HSE06 run on monoclinic HfO2 (space group P21/c), N on O's site next to Ti on Hf's site, in its lowest form at each charge (remark: the supercell may bias an open shell's anisotropy; not checked against measurements) finished: variation in defect formation energy with Fermi level at the top of the valence band, charge state +2, isotropic volume change of -1.5% = -53 meV, variation in defect formation energy with Fermi level at the top of the valence band, charge state +2, isotropic volume change of +1.5% = 38 meV, formation enthalpy change of the defect in charge state +2 with -2% equibiaxial strain in the (001) plane, Fermi energy at the valence-band edge = -314 meV, formation enthalpy change of the defect in charge state +2 with +2% equibiaxial strain in the (001) plane, Fermi energy at the valence-band edge = 134 meV, ΔEf (q = +2, EF = E_VBM) at -1% strain under uniaxial stress along [100] = -56 meV, ΔEf (q = +2, EF = E_VBM) at +1% strain under uniaxial stress along [100] = 56 meV
HSE06 run on 4H-SiC (space group #186), Co replacing Si, ground-state structure at each charge state q (remark: not checked against measurements) finished: hydrostatic strain-induced shift in formation energy for charge state q = 0 at ΔV/V = -1.5% = 31 meV, hydrostatic strain-induced shift in formation energy for charge state q = 0 at ΔV/V = +1.5% = -35 meV, change in defect formation energy at -2% biaxial strain in the (001) plane for charge state 0 = -104 meV, change in defect formation energy at +2% biaxial strain in the (001) plane for charge state 0 = 30 meV, change in defect formation energy at -1% strain under uniaxial stress along [100] for charge state 0, most favorable orientation = -20 meV, change in defect formation energy at +1% strain under uniaxial stress along [100] for charge state 0, most favorable orientation = 8 meV
HSE06 run on diamond cubic Si (space group #227), Y interstitial, ground-state structure at each charge state q (remark: the spin is unsure) finished: hydrostatic strain-induced shift in formation energy for charge state q = 0 at ΔV/V = -1.5% = 188 meV, hydrostatic strain-induced shift in formation energy for charge state q = 0 at ΔV/V = +1.5% = -182 meV, strain-induced change in formation energy of the defect in charge state 0, most favourable orientation, (001) biaxial strain of -2% = 320 meV, change in defect formation energy at -1% strain under uniaxial stress along [110] for charge state 0, most favorable orientation = 64 meV, change in defect formation energy at +1% strain under uniaxial stress along [110] for charge state 0, most favorable orientation = -81 meV
HSE06 run on wurtzite AlN (space group #186), Ru replacing Al, ground-state structure at each charge state q (remark: not checked against measurements) finished: hydrostatic strain-induced shift in formation energy for charge state q = 0 at ΔV/V = -1.5% = 86 meV, hydrostatic strain-induced shift in formation energy for charge state q = 0 at ΔV/V = +1.5% = -85 meV, change in defect formation energy at -2% biaxial strain in the (001) plane for charge state 0 = 353 meV, change in defect formation energy at +2% biaxial strain in the (001) plane for charge state 0 = -350 meV, change in defect formation energy at -1% strain under uniaxial stress along [100] for charge state 0, most favorable orientation = 24 meV, change in defect formation energy at +1% strain under uniaxial stress along [100] for charge state 0, most favorable orientation = -102 meV